Calculated properties

monoclinic Bi(NO3)(SeO3) (C2/c)
functional: r2SCAN+rVV10
density of states effective mass of holes: 4.3 m₀
VB effective density of states at 300 K: 2.2e+20 per cm³
energy separation ΔE to the next valence band: 0.00 eV

monoclinic CaV2O6 (C2/m)
functional: r2SCAN
electron DOS effective mass: 16 m₀
Nc at 300 K: 1.6e+21 per cm³
energy separation to the next conduction band: 0.00 eV
effective mass of a hole (m*h): 5.5 m₀
density of states effective mass of holes: 6.6 m₀
VB effective density of states at 300 K: 4.3e+20 per cm³